crystal  system  method  remark  result
PF adsorbed on NiAl(110) exposing both Al and Ni atoms  -  rev-vdW-DF2  -  shortest bond from adsorbate P to surface Ni 2.17 Å; shortest bond from adsorbate P to surface Al 2.42 Å; F-P bond length within the adsorbate 1.62 Å
PH3 on clean Ni(111)  molecular adsorption, coverage 1.20 nm⁻²  RPBE  at best metastable, as a reacted form is lower in r2SCAN+rVV10  shortest bond from adsorbate P to surface Ni 2.15 Å